amorphous phase of In-Ga-Zn-O with 1:3:2 cation stoichiometry, O atom (bonded to 2 Ga and 1 Zn; 2.90 Å from the defect) at interstitial H (charge -1; as a hydroxyl; nearest metals Ga at 2.4 Å, Zn at 2.6 Å, In at 3.0 Å, Ga at 3.1 Å and Zn at 3.3 Å)
functional: DFT (r2SCAN)
remark: such values missed their lab check; a learned potential made the glass; metals trap two of the electrons, and in HSE06 such forms are almost never as stable as charge +1; includes a lasting rearrangement of the glass
¹⁷O quadrupole coupling C_Q (eQV_zz/h): 5.15 MHz
quadrupolar asymmetry: 0.83

V_O in TiN(001)/m-ZrO<sub>2</sub>(010)/TiN(001) with 5.5 additional O/nm², 9.3 Å from the electrode's outer plane at interface 1, in the monoclinic ZrO2, at a site bonded to 3 Zr, 9.2×10¹³ per cm²
functional: hybrid DFT (HSE06)
remark: one site in one model; another charge is nearly as low
defect charge state q at the Fermi level of the electrode: 1 e
number of electrons the electrode gains from the defect, from Bader analysis: 0.39
shortest distance across the vacancy, Zr-Zr: 3.47 Å

the reaction RhCp(CO)2* → Rh(cyclo[CCHCHCHCH])(CO)2* + H* on Rh(211)
functional: rev-vdW-DF2
remark: this method puts whole depositions too far uphill; a bond is so stretched that an adsorbate may be little more than its pieces
reaction energy E<sub>rxn</sub>, non-interacting separate adsorbates: 0.12 eV

gas-phase dissociative electron attachment e⁻ + Ni(OH)(Me-amd) → Ni(OH)⁻ + Me-amd, Me-amd: N,N'-dimethylacetamidinato
functional: r²SCAN-D4//ωB97X-D3(BJ)
remark: not checked against measurements; a ground state's spin is unsure
thermochemical threshold E<sub>th</sub>(0 K): 2.60 eV

an isolated pair of neutral Sr and Re atoms, lowest electronic state found, relative to the separate atoms
functional: scalar-relativistic MP2
remark: not checked against measurements; lacks spin-orbit coupling, which matters here; far from CCSD(T), as second order isn't enough
pair potential V(r) at r = 1.6 Å: 13.86 eV

amorphous In-Ga-Zn oxide (In:Ga:Zn = 1:3:6), Zn atom (bonded to 4 O at 1.97 to 2.06 Å), defect-free, quenched sample 1
functional: HSE06 on r²SCAN geometries
remark: such values missed their lab check; a learned potential made the glass
QCC C_Q for Zn-67: 22.7 MHz

gas-phase reaction Si(CH3)3(OC(CH3)(CHC(CH3)(O))) → Hacac + Si(CH2)(CH3)2, Hacac: acetylacetone (enol)
functional: RPBE//PBE0-D3(BJ)
remark: the same calculation in ωB97M-V missed its lab check on main-group barriers
activation enthalpy of an individual reaction step at 298 K: 269.6 kJ mol⁻¹

clean GaN(000-1) with a 2×2 Ga-adatom reconstruction, reaction CH4(g) → CH3* + H* (dissociative adsorption; CH3 goes to the Ga adatom and H to the N rest atom) at an adatom and the nearest rest atom (bare Ga and bare N), 1.05 nm² cell
functional: transition-state theory on HSE06-D3(BJ)//r²SCAN+rVV10
remark: r2SCAN+rVV10 missed its lab check on barriers
lg(r/s⁻¹) per free surface site, gas → TS, 1 Torr, 700 °C: -0.1
lg(r/s⁻¹) per free surface site, gas → TS, 1 Torr, 900 °C: 0.6
lg(r/s⁻¹) per free surface site, gas → TS, 1 Torr, 1100 °C: 1.1

reduced-density amorphous InGaZnO<sub>4</sub> (ρ = 5.24 g cm⁻³), In atom (bonded to 5 O; 3.69 Å from the defect) at an O vacancy (charge +2; the missing O was bonded to 1 In and 2 Ga; nearest metals Ga at 1.9 Å, Ga at 2.2 Å, In at 2.7 Å, Ga at 3.2 Å and Zn at 3.5 Å)
functional: DFT (r2SCAN)
remark: not checked against measurements; a learned potential made the glass; without the cell's charged background, about 0.2 eV higher per unit of positive charge; with the core hole its sign may differ
initial-state contribution to the In 1s binding energy shift from the average over In atoms in the defect-free film: 0.03 eV
initial-state In 1s core-level shift (CLS) from the same atom's binding energy in the pristine structure: 0.04 eV

one rhodium atom replacing silicon in the outermost plane of the silicon-terminated (111) face of TiSi<sub>2</sub> in the C54 structure, axes a < b < c
functional: r²SCAN+rVV10 on rescaled rev-vdW-DF2 geometries
remark: the same calculation in rev-vdW-DF2 missed its lab check on pure metals; the clean surface is partly reconstructed
substitutional energy of Rh at the Si site (μ_Rh and μ_Si from the pure solids): 0.43 eV
seg. energy (ref. like site at depth 4.4 Å, negative favors this site): -0.05 eV

amorphous Ga2O3, O atom (bonded to 3 Ga; 3.19 Å from the defect) at an O vacancy (charge 0; the missing O was bonded to 3 Ga; nearest metals Ga at 1.7 Å, Ga at 1.9 Å, Ga at 3.1 Å, Ga at 3.2 Å and Ga at 3.7 Å)
functional: LAK on r²SCAN geometries
remark: such values missed their lab check; a learned potential made the glass; includes a lasting rearrangement of the glass
¹⁷O quadrupole coupling C_Q (eQV_zz/h): 4.51 MHz

amorphous SiO<sub>2</sub> film surface with an areal OH density of 4.1/nm², reaction [C2H3O2]* + MoOF4 → F* + [C2H3O2]MoOF3 at a full inhibitor layer of acetic acid (bound by AcOH + OH* → C2H3O2* + H2O; 3.4 per nm²), less one molecule per cell,, 1.45 nm² cell
functional: optB88-vdW//r²SCAN+rVV10
remark: not checked against measurements; from a constrained structure, not a true saddle; one patch of a glass that a learned potential made; the slab has a lower form
apparent activation energy relative to the separated reactants: -0.47 eV
activation barrier relative to the adsorbed state: 0.54 eV

unsupported (100) thin film of polar orthorhombic HfO<sub>2</sub> (space group Pmn21) with a thickness of 3 metal-atom layers, indexed on a 3.4 × 5.1 × 3.8 Å cell, bare
functional: HSE06 on r²SCAN+rVV10 geometries
remark: this method missed its lab check; it may have no barrier to the lower form; only metastable; the k-mesh can miss a band edge
depth of the bulk valence band maximum below the average of the two surface vacuum levels: 6.67 eV

adsorbed NH<sub>3</sub> on Si(111):CH<sub>3</sub> with every surface Si site bearing one CH<sub>3</sub>, coverage 0.87 per nm², intact
functional: RPA@PBEsol//r²SCAN+rVV10
remark: not checked against measurements
adsorption energy E<sub>ads</sub> (negative = exothermic): -0.09 eV

B20 RuSi, Cl on the Si site
functional: r²SCAN with HSE06 band edges
remark: an unsure finite-size correction; a level near a band edge may be too shallow; spin-orbit coupling matters here, and is left out; this method missed its lab check
(+/0) donor level above the valence band: 0.67 eV
(+/0) donor level below the conduction band: 0.07 eV

SrAlGe in No. 187, r2SCAN structure
functional: DFT-PBEsol
remark: the lattice has imaginary phonons at 295 K in one or more functionals
ρ₀λ product along a (constant mean free path approximation): 16.7 ×10⁻¹⁶ Ω m²
ρλ along the c axis at constant λ: 23.9 ×10⁻¹⁶ Ω m²
resistivity scaling figure of merit ρλ (constant-λ approximation, from orientation-averaged σ): 18.6 ×10⁻¹⁶ Ω m²